First-principles data

r2SCAN meta-GGA gives Sc2SnZn (P4/mmm, tetragonal) an absorption cross section per unit volume of a small sphere in water from 400 to 700 nm of 15 μm²/μm³ and an absorption cross section per unit volume of a small sphere in water from 700 to 1350 nm of 7.4 μm²/μm³. r2SCAN meta-GGA gives Ga2OSc2Y2 (I4/mmm, tetragonal) a color coordinate L* of 75, an a* coordinate in CIELAB color space of -1, a CIELAB yellow-blue coordinate b* of 10 and a CIELAB chroma C* of 10. r2SCAN+rVV10 gives ordered Mg0.5Hg0.5Se (P-4m2, tetragonal) a conduction-band effective mass of 0.13 m_0. r2SCAN meta-GGA predicts that Ga4Mg3Pd2Zn2 (P-3m1, trigonal) has a color coordinate L* of 82, an a* coordinate in CIELAB color space of 1, a CIELAB yellow-blue coordinate b* of -6 and a CIELAB chroma C* of 6. r2SCAN shifted to the HSE06 gap gives Cs3H8Nb (Cm, monoclinic) a long-wavelength index of refraction of 1.79, an ε_inf of 3.21, a 589 nm refractive index of 1.84, a static electronic birefringence of 0.014, a Δn at 589 nm of 0.017 and a constringence of 24. r2SCAN meta-GGA predicts that O7PSr2V (Cm, monoclinic) has a principal component of the electric field gradient at the strontium site of 6.17 ×10²¹ V/m², an asymmetry parameter η of the Sr EFG tensor of 0.50, a Sr quadrupolar coupling constant C_Q (absolute value) of 45.5 MHz, a frequency of the uppermost Sr NQR line of 7.43 MHz, a principal component of the electric field gradient at the vanadium site of 3.29 ×10²¹ V/m² and an asymmetry parameter η of the V EFG tensor of 0.11. r2SCAN meta-GGA predicts that Pd8SiTe2 (C2/m, monoclinic) has an ε_2 at 0.5 eV excluding the intraband (Drude) term of 73, an ε_2 at 0.75 eV excluding the intraband (Drude) term of 44, an ε_2 at 1 eV excluding the intraband (Drude) term of 31, an ε_2 at 1.25 eV excluding the intraband (Drude) term of 26, an ε_2 at 1.5 eV excluding the intraband (Drude) term of 23 and an ε_2 at 2 eV excluding the intraband (Drude) term of 17. r2SCAN meta-GGA gives Al2Pt9V (P4/mmm, tetragonal) a principal component of the electric field gradient at the vanadium site of -2.58 ×10²¹ V/m², an asymmetry parameter η of the V EFG tensor of 0.00, a V quadrupolar coupling constant C_Q (absolute value) of 3.24 MHz, a frequency of the uppermost V NQR line of 0.694 MHz and a principal component of the electric field gradient at the aluminum site of 0.04 ×10²¹ V/m². r2SCAN meta-GGA predicts that SrAu10Zn2 (Fmmm) has a principal component of the electric field gradient at the strontium site of 1.95 ×10²¹ V/m², an asymmetry parameter η of the Sr EFG tensor of 0.15, a Sr quadrupolar coupling constant C_Q (absolute value) of 14.4 MHz, a frequency of the uppermost Sr NQR line of 2.39 MHz, a principal component of the electric field gradient at the zinc site of 3.42 ×10²¹ V/m² and an asymmetry parameter η of the Zn EFG tensor of 0.30. HSE06 hybrid DFT predicts that F8Hg2PdTl (P-1, triclinic) has a maximum magnitude of the atomic-sphere moment μ(Pd) of 0.64 μB. r2SCAN+rVV10 gives FrTl4Cl5 (Immm) a shortest Tl–Cl bond length of 3.12 Å and a shortest Fr–Cl bond length of 3.27 Å. r2SCAN meta-GGA gives Ca3Pt3Al (Cmcm) an elastic stiffness constant C44 of 37.3 GPa, an elastic stiffness constant C55 of 33.1 GPa and an elastic stiffness constant C66 of 38.1 GPa. r2SCAN meta-GGA gives Ba3Au4Zn2 (C2/m) an unscreened free-electron (Drude) plasma energy of 4.06 eV, a minimum Drude plasma frequency over polarization directions of 3.42 eV, a lowest plasmon energy of 7.29 eV, a Q_LSP (−ε′/ε″) at 633 nm of 0.56, a percentage of solar radiation absorbed by an opaque slab of 41 % and a visible light transmittance of a 10 nm film of 42 %. r2SCAN+rVV10 predicts that Cs3NpS4 (Cmmm) has a DOS effective mass m_d* of the conduction band of 3.7 m_0, a N_c at 300 K of 1.8e+20 per cm³, an energy separation to the next conduction band of the same spin of 0.03 eV, a valence-band hole effective mass of 3.7 m_0, a valence band DOS mass of 5.1 m_0 and an effective density of states in the valence band at 300 K of 2.9e+20 per cm³. r2SCAN meta-GGA predicts that Al4AuRhY2 (Amm2, orthorhombic) has a ΔH_f of -0.82 eV/atom. r2SCAN meta-GGA predicts that Ga3ScZn2 (Cmmm, orthorhombic) (remark: metallic, and in good metals electrons carry most of the heat) has a Pugh's ductility index (B/G) of 1.66, a longitudinal wave velocity of 4.85 km/s, a v_t of 2.80 km/s, a Debye-averaged speed of sound of 3.11 km/s, a Debye characteristic temperature of 366 K and a glass limit of κ_lat of 0.91 W m-1 K-1.